First-principles data

formula	symmetry	functional	unscreened plasma energy of free electrons [eV]	least unscreened plasma energy over polarisations [eV]	lowest plasmon [eV]	plasmonic quality −ε1/ε2 at 633 nm	sunlight absorbed by an opaque piece [%]	daylight through a 10 nm film [%]
Ni₃Zn₂Si (nickel zinc silicide)	#65	r²SCAN	5.98	5.61	17.50	0.42	36	42